r2SCAN predicts that TiNi7 (No. 187) has an enthalpy of formation of -0.1 eV/atom. r2SCAN gives Ba2Ag4Ga3Ge (No. 115) an enthalpy of formation of -0.3 eV/atom.